Al on Si's site next to Si on N's site in beta-Si3N4 in P63/m (charge +2, C1 symmetry) was studied in HSE06 at r2SCAN's lattice, where its mean distance from Al to 2 N neighbours (for the defect's Al) equals 1.801 Å.